First-principles data

* Mg2SSe (space group R-3m), +0.5% biaxial strain in the (0001) plane: GLLB-SC calculated smallest direct gap 4.909 eV